Calculated properties

1. C12H10Cl2N6S2Zn (C2/c): r²SCAN+rVV10 closest N–H contact distance 1.02 Å, closest C–H contact distance 1.08 Å, closest C–N contact distance 1.34 Å, closest N–S contact distance 1.61 Å, closest Zn–N contact distance 2.06 Å, closest Zn–Cl contact distance 2.24 Å